Simulation summary

rev-vdW-DF2 gives the transition state for O diffusion into Al/Sc-terminated Al$_{3}$Sc(111) (weakest-bound O_ads of 9 per cell (10.3 atoms nm⁻²), between its minimum-energy sites on the surface and in the first 2.15 Å below, coadsorbates staying on the surface) (remark: the layer reconstructs the surface, and other reconstructions may be lower) a greatest distance moved by a host atom under the combined influence of the cell's O atoms of 1.89 Å and a host deformation energy E$_{def}$ (per cell, all O atoms combined) of 3.95 eV. r²SCAN+rVV10 predicts that the band of the rock of CH3 bonded to Si (the highest in wavenumber of 3 such; 2 modes per cell) at the reacting site after the step O-H* + SiMe3(NMe2) → O-SiMe2(NMe2)* + CH4 on SiO$_{2}$ (amorphous, surface OH: 4.1 nm⁻²) (cell area 1.5 nm²) (remark: one small patch, and a learned potential made the glass; noisy force constants; the product may have lower forms) has an assigned motion's contribution to the vibrational band of 75 %.